Calculated properties

When Sc$_2$NiSb in #38 (in the unit cell of Sc$_2$NiAs) is calculated with PBEsol+DMFT, the maximum dynamically screened moment of a d shell in the paramagnetic state is 0.052 μB, the largest equal-time local magnetic moment of any d shell is 1.005 μB and the quasiparticle mass renormalization is 1.063.
When ZrNbCSn in #164 is calculated with PBEsol+DMFT, the maximum dynamically screened moment of a d shell in the paramagnetic state is 0.090 μB, the largest equal-time local magnetic moment of any d shell is 1.699 μB and the quasiparticle mass renormalization is 1.043.